Calculated properties

crystal; space group; case; theory; remark; result
Au; Fm-3m; interstitial N; r2SCAN meta-GGA; not checked against measurements; defect formation energy relative to the lowest-energy N site 0.00 eV
gas-phase reaction CoCp(CO)2 + SiH(NH2)3 → CoH(CO)2 + Si(NH2)3(cyclo[CHCHCHCHCH]); -; "second reactant: a molecular model of a hydride on nitride; surface modeled: silicon nitride"; transition-state theory with Eckart tunneling on ωB97M-V//ωB97X-D3(BJ); "not checked against measurements; another of the model's groups binds in the highest saddle, which may lie too low; needs a change of spin, so may be far slower"; "log10 k (k in cm³ molecule⁻¹ s⁻¹, 100 °C, triplet path, high-pressure limit) -32.0; log10 k (k in cm³ molecule⁻¹ s⁻¹, 200 °C, triplet path, high-pressure limit) -28.3; log10 k (k in cm³ molecule⁻¹ s⁻¹, 300 °C, triplet path, high-pressure limit) -26.0; log10 k (k in cm³ molecule⁻¹ s⁻¹, 400 °C, triplet path, high-pressure limit) -24.4"
wurtzite GaN; P63mc; P on N's site next to a vacancy of N, in the lowest form on its migration path; HSE06 hybrid DFT; "a rival form or path lies close; not checked against measurements"; "trace of the relaxation volume tensor for q = +1, EF at the VBM 13.2 Å³; charge-state +1 relaxation volume, Fermi level pinned to the conduction band edge 19.3 Å³"
near-interface oxygen vacancy in a-HfO2/a-Al2O3; -; at a depth of 0.5 Å in amorphous HfO2 from interface 2, with 1 Al and 3 Hf nearest neighbors; HISS; "one site in one model; not converged with the cell's size; a lower structure may be missing; the same calculation in HSE06 missed its lab check"; +2/0 trap level above the valence band edge of amorphous HfO2 4.50 eV